According to transition-state theory on r²SCAN+rVV10, one HCl molecule in low-density a-SiO2 (at the migration bottleneck of one glass model, inside a ring with 9 Si and 9 O members, centred 2.72 Å from the nearest atom before gas insertion, tightest contact 2.71 Å from guest H to host O) (remark: not checked against measurements; the glass is a bond-switching model; may hold only below about 10^5 Pa; the top is approximate, as no saddle converged; uncertain by an order of magnitude or more; a real film may be far more permeable) has a cell-specific log10 permeability (mol/(m s Pa), dilute gas, T = 25 °C) of -13.0.